Simulation summary

| Formula | Case | Theory | Remark | Result |
|---|---|---|---|---|
| AbA/BcB/CaC/AbA/CaC-stacked 5-layer MoSe2 | atomic planes listed from the bottom, A/B/C for anions and a/b/c for cations | r²SCAN+rVV10 | - | interlayer spacing between layers 1 and 2 from the bottom (nearest atomic planes) 3.251 angstrom; interlayer spacing between layers 2 and 3 from the bottom (nearest atomic planes) 3.244 angstrom; interlayer spacing between layers 3 and 4 from the bottom (nearest atomic planes) 3.244 angstrom; interlayer spacing between layers 4 and 5 from the bottom (nearest atomic planes) 3.251 angstrom |
| MoS2 multilayer of 6 layers in the AbA BcB AbA CaC AbA BcB stacking order | atomic planes listed from the bottom, A/B/C for anions and a/b/c for cations | rev-vdW-DF2 | not checked against measurements | interlayer spacing between layers 1 and 2 from the bottom (nearest atomic planes) 3.016 angstrom; interlayer spacing between layers 2 and 3 from the bottom (nearest atomic planes) 3.014 angstrom; interlayer spacing between layers 3 and 4 from the bottom (nearest atomic planes) 3.015 angstrom; interlayer spacing between layers 4 and 5 from the bottom (nearest atomic planes) 3.015 angstrom; interlayer spacing between layers 5 and 6 from the bottom (nearest atomic planes) 3.016 angstrom |
| a 4-layer stack of GaS in AbbA CaaC AbbA BccB stacking | sites lettered from the bottom, anions in capitals | optB86b-vdW | not checked against measurements | interlayer spacing between layers 1 and 2 from the bottom (nearest atomic planes) 3.116 angstrom; interlayer spacing between layers 2 and 3 from the bottom (nearest atomic planes) 3.114 angstrom; interlayer spacing between layers 3 and 4 from the bottom (nearest atomic planes) 3.116 angstrom |
| WS2, 6 layers, stacking sequence AbA/BcB/CaC/AbA/CaC/AbA | atomic planes listed from the bottom, A/B/C for anions and a/b/c for cations | rev-vdW-DF2 | not checked against measurements | interlayer spacing between layers 1 and 2 from the bottom (nearest atomic planes) 3.051 angstrom; interlayer spacing between layers 2 and 3 from the bottom (nearest atomic planes) 3.051 angstrom; interlayer spacing between layers 3 and 4 from the bottom (nearest atomic planes) 3.050 angstrom; interlayer spacing between layers 4 and 5 from the bottom (nearest atomic planes) 3.051 angstrom; interlayer spacing between layers 5 and 6 from the bottom (nearest atomic planes) 3.052 angstrom |
| WSe2, 6 layers, stacking sequence AbA/BcB/CaC/AbA/CaC/AbA | atomic planes listed from the bottom, A/B/C for anions and a/b/c for cations | DFT (LDA) | not checked against measurements | interlayer spacing between layers 1 and 2 from the bottom (nearest atomic planes) 3.076 angstrom; interlayer spacing between layers 2 and 3 from the bottom (nearest atomic planes) 3.086 angstrom; interlayer spacing between layers 3 and 4 from the bottom (nearest atomic planes) 3.088 angstrom; interlayer spacing between layers 4 and 5 from the bottom (nearest atomic planes) 3.087 angstrom; interlayer spacing between layers 5 and 6 from the bottom (nearest atomic planes) 3.079 angstrom |